Computed values

[r²SCAN] Pd5Sb3(31-2) surface (C2/c): surface energy per unit area = 0.6 J/m²